Computed values

| Crystal | Space group | Case | Theory | Remark | Result |
|---|---|---|---|---|---|
| IrSi | Pnma, #62 | vacancy-mediated nickel diffusion, Ir-site species + V_Ir pair, cell setting with b < a < c | optB86b-vdW on r²SCAN geometries | not checked against measurements | vacancy–solute binding energy, positive for attraction 0.01 eV |
| aminated monoclinic HfO2(001), with 3.8 bridging NH2 and 3.8 bridging OH per nm², after adding 3.8 HF per nm² | - | one impact of a neutral 50 eV Ar atom, 0° off-normal, 0 K slab, initial line of flight 0.12 Å from F (0.3 Å above z = 0) and 1.94 Å from Hf (0.8 Å below), depth z positive into the slab from the outermost host atom | r²SCAN molecular dynamics | the total energy wasn't well conserved; one trajectory, not a mean | potential energy change at 0.8 fs -0.03 eV; potential energy change at 5 fs 0.00 eV; potential energy change at 9.2 fs 0.62 eV; potential energy change at 13.4 fs 5.93 eV; potential energy change at 17.8 fs 17.94 eV; potential energy change at 18.8 fs 18.40 eV |
| bare Co(0001) | - | surface Co atom (bonded to 9 Co, and to Si of the adsorbate; level with the adsorbate-free surface's top heavy atom) beside the adsorbed product of the step SiCl4 → SiCl3* + Cl*, coverage 1.19 per nm² | r²SCAN ΔSCF on r²SCAN+rVV10 geometries | its lab check passed, but had no case like this; its calibration, in a metal, may not carry over; the product may have lower forms; about the mean of a spin-split line | Co 2p3/2 core-level binding energy (CLBE, Fermi-level reference, aligned to one measured peak) 778.44 eV |
| clean AlN(10-10) | - | C atom (in C6H18HfN3; bonded to 3 H and N; C-N 1.46 Å) of the adsorbed product of the step Hf(NMe2)4 → Hf(NMe2)3* + NMe2*, adsorbate coverage of 1.08 per nm² | PBEsol ΔSCF on r²SCAN+rVV10 geometries | not checked against measurements; the product may have lower forms | core-level shift of C 1s, referenced to C bonded to 3 H and N in isolated Hf(NMe2)4, mean of 8 such atoms -0.60 eV |
| clean Rh(111) surface | - | band of the up-and-down vibration of H bonded to three Rh (one mode per cell) at the reacting site after the step H2O → OH* + H* (H2O dissociates at a bond to H), cell area 1.0 nm² | rev-vdW-DF2 | not checked against measurements; the product may have lower forms | surface-normal component of the infrared intensity per cell 0.2 km/mol |
| alpha-Al2O3 | R-3c, #167 | defect pair of zinc substituting for aluminum and carbon substituting for oxygen, charge +2, C1 symmetry, local vibrational mode: the 2nd highest of 2, an asymmetric O-C-O stretch | RPBE at r²SCAN's lattice | its lab check passed, but had no case like this | vibrational frequency in the harmonic approximation 927 cm-1 |
| amorphous In-Ga-Zn oxide (In:Ga:Zn = 1:3:6) | - | O atom (bonded to 2 Ga and 1 Zn; 1.85 Å from the defect) at an O vacancy (charge +2; the missing O was bonded to 2 Ga and 1 Zn; nearest metals Ga at 1.6 Å, Ga at 2.0 Å, Zn at 2.4 Å, Ga at 3.3 Å and Zn at 3.3 Å) | LAK on r²SCAN geometries | such values missed their lab check; a learned potential made the glass; includes a lasting rearrangement of the glass | ¹⁷O quadrupolar coupling constant C_Q -4.28 MHz |
| monocation [Co(C7H6N2)(OH)(H2O)3]⁺ in water solution | - | trigonal bipyramidal, quartet, ligand bound by 1 ring N, protonated at ring N; ligand, in any protonation state: benzimidazole | ωB97M-V/SMD//B3LYP-D4 with 12 explicit outer waters | - | total IAO charge on the outer water molecules 0.16 e |